First-principles data

## Cu4SnGe in Cmcm
PBEsol results
E_form: 0.0 eV/atom

## Ga8Sb7As in F-43m
r²SCAN+rVV10 results
E_form: -0.2 eV/atom

## Ba2MnCd2As2O2 in I4/mmm
r2SCAN results
E_form: -1.5 eV/atom

## YNbSi in P4/nmm
r2SCAN results
E_form: -0.7 eV/atom

## scandium(III) telluride (Sc2Te3) in C2/m
r²SCAN+rVV10 results
E_form: -1.4 eV/atom

## Mn8Sn5 in Pnma
r2SCAN results
E_form: -0.1 eV/atom

## GeBrF3 in Cmc2_1
HSE06+D3 results
E_form: -2.0 eV/atom

## Sr3PtZn3 in C2/m
r2SCAN results
E_form: -0.4 eV/atom

## Sc2SBr2 in R-3m
rev-vdW-DF2 results
E_form: -1.9 eV/atom

## LaCuTe2 in P3m1
r2SCAN results
E_form: -1.1 eV/atom

## Th5Ge4Se in Immm
r2SCAN results
E_form: -1.1 eV/atom

## Ba3Ga2Sb4 in Pnma
HSEsol results
E_form: -0.9 eV/atom

## Ba2N in R-3m
rev-vdW-DF2 results
E_form: -0.6 eV/atom

## TiNb5C4 in C2/m
r2SCAN results
E_form: -0.7 eV/atom

## SrCoAl4 in Pmma
r2SCAN results
E_form: -0.4 eV/atom

## KNa2P in Pmmn
HSEsol results
E_form: -0.3 eV/atom

## Ba3(BO3)P in P6_3/mmc
r²SCAN+rVV10 results
E_form: -2.5 eV/atom

## PtSi3P2 in P1
r2SCAN results
E_form: -0.5 eV/atom

## K2LiNbSe4 in Fddd
r²SCAN+rVV10 results
E_form: -1.3 eV/atom

## Ta3Se2 in I4/mmm
vdW-DF-cx results
E_form: -0.5 eV/atom

## Pb2La4ICl2 in P-3m1
rev-vdW-DF2 results
E_form: -1.3 eV/atom

## Au2InGa2 in P6_3/mmc
r²SCAN+rVV10 results
E_form: -0.3 eV/atom

## Ti3Cu2 in P4/nmm
r2SCAN results
E_form: -0.1 eV/atom

## BaCu4As2 in R-3m
rev-vdW-DF2 results
E_form: -0.4 eV/atom

## Sr2CaGe2N2 in P2_1/m
r2SCAN results
E_form: -0.8 eV/atom

## Sr4Cd3Si5 in P63/mmc
r2SCAN results
E_form: -0.4 eV/atom

## SrCu2Sb2 in P4/nmm
r2SCAN results
E_form: -0.5 eV/atom

## UH8C6O6 in P-1
r2SCAN results
E_form: -1.0 eV/atom

## TiTc in Pm-3m
r2SCAN results
E_form: -0.5 eV/atom

## Li3LuO3 in R-3
r2SCAN results
E_form: -2.6 eV/atom

## Mn2V3O8 in Pca2_1
r²SCAN+U results
E_form: -2.3 eV/atom

## eta-carbide-type Zr3Zn3O
r2SCAN results
E_form: -1.1 eV/atom